Computed values

amorphous SiO₂ with 4.1 OH per 100 Å² of surface, (cyclopentadienyl)tris(dimethylamido)hafnium adsorbed on a full inhibitor layer of bis(dimethylamino)dimethylsilane (bound by SiMe2(NMe2)2 + H* → SiC4H12N* + C2H7N; 2.1 per nm²), less one molecule per cell,, surface cell area 1.45 nm²
functional: transition-state theory on r2SCAN+rVV10
remark: not checked against measurements; one patch of a glass that a learned potential made; the reference layer relaxed to a lower form; the slab has a lower form; with estimated vibrations
molecular desorption activation energy from the local Arrhenius slope at 250 °C: 0.76 eV
log10 of the desorption prefactor of the molecularly adsorbed species in s⁻¹ at 250 °C: 19.1
log10 of the molecular desorption rate constant in s⁻¹ at 150 °C: 10.0
log10 of the molecular desorption rate constant in s⁻¹ at 250 °C: 11.8
log10 of the molecular desorption rate constant in s⁻¹ at 350 °C: 12.9

the gas-phase dissociative ionization e⁻ + WF3(OH) → WF3 + OH⁺ + 2 e⁻
functional: CCSD(T)//ωB97X-D3(BJ)
remark: not checked against measurements; a ground state's spin is unsure
thermodynamic threshold energy at 0 K: 17.52 eV

one added water molecule (whole or as two hydroxyls) in amorphous In-Zn oxide (In:Zn = 1:1), mean over sites beside voids
functional: HSE
remark: a learned potential made the glass; not checked against measurements, and a related check on crystals missed
energy of two hydroxyls relative to the intact molecule: -0.66 eV

bare (111) face of copper, reaction HfCp(NMe2)3 → Hf(C5H5)(NMe2)2* + NMe2* (HfCp(NMe2)3 = (cyclopentadienyl)tris(dimethylamido)hafnium) at a full inhibitor layer of 2,2,6,6-tetramethyl-3,5-heptanedione (enol) (bound by Hthd → C11H19O2* + ½ H2; 1.3 per nm²), surface cell area 1.48 nm²
functional: r2SCAN+rVV10
remark: an unconfirmed saddle; the inhibitors move aside, over an unknown barrier
Bader charge of the reacting Hf atom at the transition state: 2.23 e
Bader charge of the reacting N atom at the transition state: -1.17 e